First-principles data

formula & space group & system & method & remark & result & observed \\
\hline
SnCuO$_{2}$ & P4mm & - & PBE+D3(BJ) & - & density 5.718 g/cm³; average nearest-neighbor distance 2.025 Å; lattice constant a 3.830 Å; unit-cell parameter c 4.241 Å; average distance from the Cu site to its 4 nearest neighbors 1.947 Å & - \\
CoAgSi$_{2}$ & Pmn2$_{1}$ & - & MACE-MPA-0 (machine-learned potential) & - & lowest optical-branch frequency at the BZ center (negative for an imaginary mode) 80.68 cm^-1 & - \\
Li2TaNbO6 & C2 & +2% uniaxial strain along [010] & PBE & - & hole effective mass (harmonic mean over directions) 1.487 mₑ & - \\
CdHgBr4 & - & sheet & WC & - & formation energy from the elements -0.87 eV per atom & - \\
ZrSnS4 & - & sheet & PBE & - & E$_{vac}$ − E$_{VBM}$ 6.59 eV & - \\
TlMnTiF7 & Cmcm & - & PBE+U & - & net magnetization 0.50 μ_B/atom & - \\
AuIn2Sn2Sb & R3m & - & r2SCAN & - & calculated E$_{g}$ 0.00 eV & - \\
half-Heusler PdMnSb & - & - & WC & - & net magnetization 1.35 μ_B/atom & saturation moment per atom = 1.32 μB (C1b) \\
IrNi3Si4 & R3 & - & PBEsol & - & D(E) averaged from about 0.2 eV below to about 0.2 eV above E$_{F}$ 0.286 states/eV per atom & - \\
TiTaCo$_{6}$ & P4/mmm & - & LDA & - & lattice constant a 3.529 Å; unit-cell parameter c 7.038 Å; density 11.04 g/cm³; average nearest-neighbor distance 2.474 Å; smallest first-neighbour distance of tantalum 2.495 Å; longest center-to-vertex distance in the Ta coordination polyhedron 2.516 Å & - \\
vacancy-ordered double perovskite Rb2SnBr6 & Fm-3m & -0.75% biaxial strain in the (001) plane & r2SCAN & - & density 4.140 g/cm³; average nearest-neighbor distance 2.877 Å; smallest first-neighbour distance of rubidium 3.774 Å; longest center-to-vertex distance in the Rb coordination polyhedron 3.802 Å; strain perpendicular to the (001) plane 0.771 % & - \\
SiO2 & Fddd & - & r2SCAN & - & calculated E$_{g}$ 6.40 eV & SiO2 (phase not stated): band gap = 8.95 eV \\
ordered AlSb$_{0.75}$P$_{0.25}$ & P$\bar{4}$3m & - & PBEsol & - & electron effective mass m* 0.20 mₑ & - \\
Cu$_{8}$O$_{2}$SeS & F$\bar{4}$3m & biaxial ε$_{∥}$ = -1%, (001) plane & PBEsol & - & electron effective mass m* 0.21 mₑ & - \\
ZrRu$_{3}$C & Pm$\bar{3}$m & - & PBE & - & D(E) averaged from about 0.2 eV below to about 0.2 eV above E$_{F}$ 0.310 states/eV per atom; VRH shear modulus G 160.2 GPa; Young's modulus E in the Hill approximation 399.0 GPa; C$_{11}$ 514.5 GPa; C$_{12}$ 134.7 GPa; C$_{44}$ 142.9 GPa & - \\
ordered Hf$_{0.25}$Zr$_{0.25}$Ti$_{0.5}$O$_{2}$ & Pm & uniaxial ε_[001] = +2%, ε$_{⊥}$ = 0 & PBEsol & - & calculated E$_{g}$ 3.31 eV & - \\
RbRu$_{4}$O$_{8}$ & I4/m & biaxial ε$_{∥}$ = +3.6%, (001) plane & PBE & - & D(E) averaged from about 0.4 eV below to about 0.4 eV above E$_{F}$ 0.740 states/eV per atom & - \\
Na$_{6}$PBi & P$\bar{6}$m2 & under biaxial strain of +2.25% in the (0001) plane, other dimensions fixed & RPBE & - & strain energy 4.219 meV/atom; average in-plane stress (σ$_{xx}$ + σ$_{yy}$)/2 (tensile > 0) 1.000 GPa & - \\
VSnS4 & Cmmm & - & LDA (VWN) & - & D(E) averaged from about 0.2 eV below to about 0.2 eV above E$_{F}$ 0.473 states/eV per atom; spin polarization near E$_{F}$ 57.13 %; highest spin magnetic moment among all atomic sites 0.944 μB & - \\
Ga2Al2As3Bi & Pm & -1.5% biaxial strain in the (001) plane & GFN1-xTB (tight binding) & - & strain energy 3.436 meV/atom; average in-plane stress (σ$_{xx}$ + σ$_{yy}$)/2 (tensile > 0) -1.406 GPa & - \\
FeRhNi2 & Pmm2 & - & LDA & - & D(E) averaged from about 0.2 eV below to about 0.2 eV above E$_{F}$ 1.075 states/eV per atom; spin polarization near E$_{F}$ -5.77 %; highest spin magnetic moment among all atomic sites 2.817 μB & - \\
CoNiGeSi & Pmn2$_{1}$ & - & MACE-MPA-0 (machine-learned potential) & - & volume per atom 12.6 Å³ per atom & - \\
SnBi & I$\bar{4}$m2 & biaxial ε$_{∥}$ = +3.6%, (100) plane & r2SCAN & - & volume per atom 31.6 Å³ per atom & - \\
PdCd$_{3}$ & Pm$\bar{3}$m & uniaxial strain ε = +1.5% along [001] & vdW-DF2 & without LO-TO splitting & highest-frequency Γ mode without LO–TO splitting 142 cm^-1 & - \\